{"formula": "TaSiP", "case": "slab model of the (100) surface, about 8 Å thick, orientation given in the ordered crystal's axes, with tungsten in place of the outermost tantalum", "xc": "GGA-PBEsol", "vacuum work function [eV]": 4.83}
{"formula": "(110) Heusler VCo2Ga surface", "case": "4.0 Å thick layer", "xc": "r²SCAN", "remark": "doubtful", "vacuum work function [eV]": 4.63}
{"formula": "(110) ScPdAuZn surface", "sg": "F-43m, no. 216", "case": "11.3 Å thick layer", "xc": "HISS+SOC", "vacuum work function [eV]": 4.04}
{"formula": "(110) Zr4CN3 surface", "sg": "P4/mmm, no. 123", "case": "6.9 Å thick layer", "xc": "r2SCAN+D3(BJ)", "vacuum work function [eV]": 2.33}
{"formula": "(001) InSn2 surface", "sg": "I4/mmm, no. 139", "case": "7.4 Å thick layer", "xc": "r2SCAN+rVV10+SOC", "vacuum work function [eV]": 4.10}
{"formula": "Au2SnSb", "sg": "R-3m", "case": "(10-10) surface, 11.7 Å film", "xc": "HSE", "vacuum work function [eV]": 4.56}
{"formula": "YbPdZn", "case": "slab model of the (001) surface, thickness ≈ 8 Å, Y substituted for the outermost Yb", "xc": "r²SCAN", "vacuum work function [eV]": 3.04}
{"formula": "(11-20) Ru2CoNi3 surface", "sg": "P3m1, no. 156", "case": "6.5 Å thick layer", "xc": "r²SCAN", "remark": "doubtful", "vacuum work function [eV]": 4.40}
{"formula": "Zr3Sn", "sg": "Pm-3m", "case": "(111) surface, 12.7 Å film", "xc": "r2SCAN+SOC", "vacuum work function [eV]": 4.07}
{"formula": "Zr2TiSe6", "case": "neutral selenium vacancy in a sheet, 36 atoms per supercell", "xc": "DFT-LDA", "remark": "doubtful", "vacuum work function [eV]": 5.32}
{"formula": "(110) ScAuZnIn surface", "sg": "F-43m, no. 216", "case": "7.0 Å thick layer", "xc": "r2SCAN+SOC", "vacuum work function [eV]": 4.24}
{"formula": "(100) NiAl2 surface", "sg": "I4/mmm, no. 139", "case": "6.0 Å thick layer", "xc": "HSE", "vacuum work function [eV]": 4.44}
{"formula": "(110) Nb5W3 surface", "sg": "P4/mmm, no. 123", "case": "11.4 Å thick layer", "xc": "r²SCAN", "vacuum work function [eV]": 4.62}
{"formula": "TaTe2", "case": "2D sheet", "xc": "r2SCAN+D3(BJ)-ATM", "vacuum work function [eV]": 5.00}
{"formula": "HfZrGe2", "sg": "Pmc21", "case": "(010) surface, 16.0 Å film", "xc": "r2SCAN+D3(BJ)", "vacuum work function [eV]": 3.82}
{"formula": "(110) Ti2FeIr surface", "sg": "P4/mmm, no. 123", "case": "4.2 Å thick layer", "xc": "GGA-PBEsol", "vacuum work function [eV]": 4.39}
{"formula": "(11-20) Ti2V2C3N surface", "sg": "R-3m, no. 166", "case": "5.9 Å thick layer", "xc": "r²SCAN", "vacuum work function [eV]": 3.98}
{"formula": "LaYPd2In4", "sg": "Amm2", "case": "(010) surface, 11.4 Å film", "xc": "HSE", "vacuum work function [eV]": 3.85}
{"formula": "CaNiIn2", "case": "slab model of the (001) surface, thickness ≈ 8 Å, Sn substituted for the outermost In", "xc": "GGA-PBEsol", "vacuum work function [eV]": 4.19}
{"formula": "(010) Mg2Y3Au3In surface", "sg": "Amm2, no. 38", "case": "6.5 Å thick layer", "xc": "r²SCAN", "vacuum work function [eV]": 3.30}
{"formula": "(110) Ti4Fe5Ga surface", "sg": "P4/mmm, no. 123", "case": "6.2 Å thick layer", "xc": "r2SCAN+rVV10", "remark": "doubtful", "vacuum work function [eV]": 4.60}
{"formula": "SrMg3La2", "sg": "P4/mmm", "case": "(110) surface, 5.6 Å film", "xc": "v2-sregTM", "vacuum work function [eV]": 3.21}
{"formula": "HfTi2VO8", "case": "slab model of the (001) surface, about 10 Å thick, orientation given in the ordered crystal's axes, with selenium in place of the outermost oxygen", "xc": "HISS", "remark": "doubtful: this k-mesh is coarse for a metal", "vacuum work function [eV]": 6.16}
{"formula": "(010) Pt6AuCu5 surface", "sg": "Immm, no. 71", "case": "10.9 Å thick layer", "xc": "r²SCAN", "vacuum work function [eV]": 5.35}